DFT results

With HSE06-D3(BJ)//r²SCAN+rVV10, we obtain for the reaction AlCl3* + NH3(g) → AlCl3(NH3)* at a top Al atom (originally bonded to 3 O) on clean (0001)-oriented α-Al2O3 slab (cell area 1.37 nm²) (remark: not checked against measurements; a state may be metastable) a ligand uptake energy (negative = exothermic) of 1.02 eV.

Calculations on the reaction Al* + F* + HNMe2(g) → Al(NMe2)* + HF(g) at a top Al atom (originally bonded to 5 F) on five-coordinate site of α-AlF3(01-12) (cell area 1.92 nm²) with RPBE//r²SCAN+rVV10 (remark: not checked against measurements; a state may be metastable) yield a ligand uptake energy (negative = exothermic) of 1.85 eV.

With ωB97M-V//r²SCAN+rVV10, we obtain for the reaction Hf(dmae)* + Hdmae(g) → Hf(dmae)2* + H* (on O) (dmae = 2-dimethylaminoethoxide) at a top Hf atom (originally bonded to 6 O) on bare (-111) surface of monoclinic HfO2 (cell area 1.31 nm²) (remark: not checked against measurements; a state may be metastable; crowded by its periodic images) a ligand uptake energy (negative = exothermic) of -2.18 eV.

Calculations on the reaction Zr* + NH3(g) → Zr(NH3)* at the added Zr atom (originally bonded to 6 F) on β-ZrF4(100) with one added ZrF4 unit (1.54 nm² cell) with RPBE//r²SCAN+rVV10 (remark: not checked against measurements) yield a ligand uptake energy (negative = exothermic) of -0.65 eV.